First-principles data

[scalar-relativistic LDA] carbon–lead neutral-atom pair in isolation, b = 0 trajectory on the lowest electronic state found, as a function of relative translational energy (remark: not checked against measurements): distance of closest approach at 300 eV = 0.674 Å, distance of closest approach at 1000 eV = 0.4638 Å, distance of closest approach at 3000 eV = 0.307 Å
[PBEsol] TiSi2 in Cmcm, randomly placed Si atoms on Ti sites, 3.0 per 100 lattice sites, or 9% of the Ti sites (remark: many defects may have changed form on relaxing): minimum Ti–Ti nearest-neighbor distance = 3.17 Å, closest Ti···Si contact = 2.48 Å, minimum Si–Si nearest-neighbor distance = 2.28 Å
[HSE06 on r2SCAN geometries] amorphous In-Ga mixed oxide with a molar In-to-Ga ratio of 1:1, O atom (bonded to 2 In and 1 Ga; 2.93 Å from the defect) at an O vacancy (charge 0; the missing O was bonded to 3 In and 1 Ga; nearest metals Ga at 1.7 Å, In at 2.0 Å, In at 2.5 Å, In at 2.7 Å and In at 3.2 Å) (remark: such values missed their lab check; a learned potential made the glass; it may ionize in a larger cell): ¹⁷O QCC (C_Q) = 5.59 MHz
[PBE0-D3(BJ)] gas-phase reaction Zn(OiPr)2 + H2O → Zn(OH)(OiPr) + iPrOH: absolute wavenumber of the transition state's imaginary normal mode = 899 cm^-1, length of the O-H bond being cleaved at the first-order saddle point = 1.208 Å, length of the Zn-O bond being cleaved at the first-order saddle point = 1.955 Å, internuclear distance of the partially formed O-H bond in the activated complex = 1.216 Å, internuclear distance of the partially formed Zn-O bond in the activated complex = 1.981 Å
[r2SCAN+rVV10] Hf(NMe2)4 adsorbed on 4H-SiC(0001), with one H on each top Si atom, associative (non-dissociative) adsorption at 1.02 nm⁻²: Bader charge on the adsorbate (net, positive for electron loss) = -0.01 e, vacuum energy level shift on adsorption = -0.07 eV
[r2SCAN+rVV10//rev-vdW-DF2] CH3C(O)CC(CH3)O* → CH3CCC(CH3)O* + O* on the Al-terminated RuAl(100) surface (remark: not checked against measurements): energy change of the surface reaction, each species adsorbed on its own = 0.63 eV
[r2SCAN molecular dynamics] α-quartz SiO2(0001) with 9.7 F per nm², recoil ejection of O from the surface, kick along the outward normal to the O atom, which has 2 O-Si bonds to the surface and lies 1.87 Å below the highest atom, 1.44 nm² cell at 0 K, one trajectory after a recoil of 12.62 eV: O height change z(4.5 fs) − z(0) = 0.54 Å, O height change z(9.67 fs) − z(0) = 1.06 Å, O height change z(16.24 fs) − z(0) = 1.56 Å, O height change z(25.05 fs) − z(0) = 2.07 Å, O height change z(34.27 fs) − z(0) = 2.51 Å, O height change z(48.98 fs) − z(0) = 3.03 Å
[rev-vdW-DF2//r2SCAN+rVV10] tBuCOOH adsorbed on amorphous HfO2 with 6.7 OH per nm², coverage 0.84 per nm², intact (remark: not checked against measurements; one small patch, and a learned potential made the glass; at best metastable, as a reacted form is lower in r2SCAN+rVV10): E_ads (negative for stable adsorption) = -1.35 eV
[r2SCAN] an extra Ca atom in amorphous SiOₓ with x = 1.5, charge +2, mean over cells' lowest sites (remark: this method missed its lab check; the glass is a bond-switching model): nearest-neighbor distance of Ca = 2.38 Å
[r2SCAN] the C11b MoSi2(110) / 3 atomic planes of N-terminated rock-salt TiN(111) / C11b MoSi2(110) junction, listed from the bottom up, matched at 3:7:3 surface cells, strained by up to 0.8%, each crystal's close-packed rows turned from the last one's by 19° then 19° (remark: an idealized interface): interlayer distance between the lower MoSi2 and TiN = 1.66 Å, shortest Si–N interatomic distance at the lower MoSi2/TiN interface = 1.82 Å, shortest Si–Ti interatomic distance at the lower MoSi2/TiN interface = 2.98 Å, shortest Mo–N interatomic distance at the lower MoSi2/TiN interface = 2.13 Å, shortest Mo–Ti interatomic distance at the lower MoSi2/TiN interface = 2.75 Å
[LAK + Boltzmann transport with a constant mean free path] V5Si3 in I4/mcm, r2SCAN structure (remark: not checked against measurements): transverse orbital magnetoresistance ratio averaged over three axes for field times mean free path of 100 T nm = 4.9 %, transverse orbital magnetoresistance ratio averaged over three axes for field times mean free path of 1000 T nm = 92 %, three-axis-averaged longitudinal orbital magnetoresistance at Bλ = 100 T·nm = 2.1 %, three-axis-averaged longitudinal orbital magnetoresistance at Bλ = 1000 T·nm = 29 %
[r2SCAN] argutite (GeO2), germanium–oxygen divacancy (Vac_Ge–Vac_O), defect charge of -2 (remark: such values missed their lab check): initial-state Ge 2p BE shift vs. pristine bulk (one atom, 3.8 Å from defect center) = -0.92 eV, initial-state Ge 2p BE shift vs. pristine bulk (one atom, 4.2 Å from defect center) = -0.97 eV
[r2SCAN + harmonic transition-state theory] regular O site near the interface between amorphous In2O3 and amorphous HfO2 on top of it, 0.5 Å into the amorphous In2O3 from interface 2, total charge +1, reaction: O-H → H on another O, sought towards the channel's middle (remark: one path at one site in one model; only H's modes are counted; no tunnelling; not checked against measurements): forward kinetic isotope effect, kH/kD, at 125 °C = 3.6, forward kinetic isotope effect, kH/kD, at 400 °C = 2.3
[LC-ωPBE-D3(BJ)/SMD//B3LYP-D4] aqueous scission of the titanium–oxygen bond in Ti(OH)3-OTi(OH)3 (a molecular model for TiO2) by HF in the presence of H3O⁺, pathway with the new ligand coordinating to the metal first, 3 additional explicit waters, preformed etchant complex at 1 mol/L (remark: this method missed its lab check; the change with temperature is unreliable; the metal has fewer neighbors than in many solids, so may react far more easily than its film; the metal may hold too few waters; ωB97M-V's barriers on metals are below measured ones; forms with a further bridge, which can be much lower, were left out): log10(k_Eyring/s⁻¹) per bond at 80 °C with 1 mol/L pre-associated etchant = 5.7
[PBEsol] polar o-Hf0.5Zr0.5O2 with 6.25% of the cations replaced by Ce, on a (111) polar-phase template at -2% epitaxial strain, in its own energetically favored orientation, one Hf15Zr15Ce2O64 quasirandom configuration (remark: not checked against measurements): ΔE relative to the polar Pca2_1 film = -0.3 meV per formula unit
[PBEsol + Boltzmann transport with a constant mean free path] LuAu3Al7 in R-3c, geometry optimized at the r²SCAN level (remark: not checked against measurements): transverse orbital magnetoresistance ratio averaged over three axes for field times mean free path of 100 T nm = 2.3 %, transverse orbital magnetoresistance ratio averaged over three axes for field times mean free path of 1000 T nm = 53 %, three-axis-averaged longitudinal orbital magnetoresistance at Bλ = 100 T·nm = 1.6 %, three-axis-averaged longitudinal orbital magnetoresistance at Bλ = 1000 T·nm = 33 %
[r2SCAN + Boltzmann transport with a constant mean free path] MgAl2 in I41/amd, r2SCAN structure (remark: not checked against measurements): transverse orbital magnetoresistance ratio averaged over three axes for field times mean free path of 100 T nm = 7.8 %, transverse orbital magnetoresistance ratio averaged over three axes for field times mean free path of 1000 T nm = 110 %, three-axis-averaged longitudinal orbital magnetoresistance at Bλ = 100 T·nm = 4.6 %, three-axis-averaged longitudinal orbital magnetoresistance at Bλ = 1000 T·nm = 49 %
[scalar-relativistic MP2] vanadium–tellurium neutral-atom pair in isolation, collision treated classically, repulsive wall only, lowest state found, as a function of relative translational energy (remark: not checked against measurements): momentum-transfer cross section at 100 eV = 4.66 Å², momentum-transfer cross section at 300 eV = 2.87 Å², momentum-transfer cross section at 1000 eV = 1.47 Å², momentum-transfer cross section at 3000 eV = 0.763 Å²
[ωB97M-V//ωB97X-D3(BJ)] gaseous HfCl2(OSiMe3), name: dichloro(trimethylsiloxo)hafnium (remark: not checked against measurements): adiabatic electron affinity (EA_a) = 1.07 eV
[B3LYP-D4/C-PCM with no outer waters] aqueous [VOCl2(OH)(H2O)]⁻, distorted trigonal bipyramidal, doublet: highest vibrational wavenumber in the harmonic approximation = 3806 cm^-1
[RPBE on rescaled PBEsol geometries] Co in P63/mmc, cleavage through a sheet of Ge on Co sites in the (0001) plane, 4.78 Ge per nm² or 1 per 4 primitive cells of the plane, neutral cell, cut between atomic planes 1.98 Å apart (remark: the same calculation in PBEsol missed its lab check): segregation energy per Ge atom from the bulk to the relaxed fracture surface (negative for an embrittler) = -1.07 eV, relative change in relaxed work of separation with respect to the pure crystal = -20.6 %
[binary-encounter-Bethe (BEB) theory on Hartree-Fock orbitals with an ωB97M-V threshold] gaseous Ti(CF3)(OMe)3, name: trimethoxo(trifluoromethyl)titanium (remark: not checked against measurements; Hartree-Fock's electronic state may differ from DFT's): maximum of the total ionization cross section σ_ion(E) for electron collisions = 19.3 Å², electron energy at the ionization cross section maximum = 98 eV
[r2SCAN] amorphous In-Ga-Zn-O (In:Ga:Zn = 1:3:2), 13 O atoms (those within 4 Å of the defect) at an O vacancy holding one H (charge +1; as H on metal; the missing O was bonded to 2 Ga and 1 Zn; nearest metals Ga at 1.7 Å, Zn at 1.9 Å, Ga at 2.1 Å, Ga at 2.9 Å and In at 3.5 Å) (remark: not checked against measurements; a learned potential made the glass; without the cell's charged background, about 0.2 eV higher per unit of positive charge): average defect-induced change in the initial-state O 1s binding energy of the same atoms = -0.02 eV
[optB88-vdW//r2SCAN+rVV10] bare Mo(110), reaction MoCl5 → MoCl4* + Cl* at a full inhibitor layer of acetylacetone (enol) (bound by Hacac → C5H7O2* + ½ H2; 3.3 per nm²), less one molecule per cell,, 1.54 nm² cell (remark: not checked against measurements; an unconfirmed saddle): transition-state level, with the zero of energy at the separated reactants = -2.65 eV, activation barrier relative to the adsorbed state = 0.47 eV